Fe-Ru-Al compound Fe₃RuAl₈ (space group Immm) by HSE06 => calculated band gap 0.96 eV
calcium gold antimonide CaAuSb (space group P6₃mc), -2.4% uniaxial strain parallel to [1-100] by sX-LDA => calculated band gap 0.00 eV
Pb₂Sn₂SeSTe₂ (space group Pm) by HSE06 (remark: doubtful: the cells may differ in a second way, such as a distortion that only some of them made, so their differences needn't come from the stated change) => calculated band gap 0.57 eV
TaSn₃S₅Te₂Se (space group Pm) by rVV10 => bulk modulus 29 GPa